Computed values

DFT (r2SCAN) predicts that Cs₂SrS₂O₈ (space group #166) has a computed band gap of 6.51 eV. DFT (r2SCAN) gives ordered Sn₀.₂Si₀.₈ (space group #166) (using the GeSi₄ cell parameters) a density of states within about 0.2 eV of the Fermi level of 0.055 states/eV per atom. mBEEF gives TaNiAl2 (space group P4/mmm) a volume of 13.8 Å³ per atom. DFT-PBEsol predicts that Lu₂SiSe (space group #166) (remark: doubtful) has a resistivity times mean free path, ρλ (along c) of 48.32 10⁻¹⁶ Ω m². AM05 predicts that HfRuIrAl (space group #216) has a computed band gap of 0.00 eV. DFT (r2SCAN) gives Sc₂InGaN₄ (space group #12) a lattice constant a of 10.33 Å, a lattice constant b of 3.187 Å, a lattice constant c of 5.538 Å, a density of 6.118 g/cm³, a mean distance to the nearest neighbour of 2.200 Å and a β of the conventional cell of 100.2 °. DFT-PBEsol predicts that magnesium germanium nitride (space group #122) (ε_biax = -1.2% in the (110) plane) has an energy relative to the unstrained cell of 3.017 meV/atom and a mean in-plane stress, positive in tension of -3.352 GPa. DFT (r2SCAN) gives Pd₃AuSn₂ (space group #164) a volume of 17.3 Å³ per atom. rMGGAC predicts that Ba₂AuAlO₄ (space group #123) has an onset of strong absorption (10 per μm) of 3.166 eV, a reflectance at 589 nm of 15.95 %, a refractive index at 589 nm of 2.330, an extinction coefficient at 589 nm of 0.000, a refractive index at 193 nm of 2.082 and an extinction coefficient at 193 nm of 0.580. DFT (LDA) predicts that HfTi₂Li₃ (space group #123) has a net moment of 0.00 μB per atom. hybrid DFT (HSE06) predicts that W₈AlC₃ (space group #89) has an energy of formation of 0.44 eV per atom. TPSS predicts that MgNi3Sc4 (space group Im-3m) has a volume of 16.8 Å³ per atom.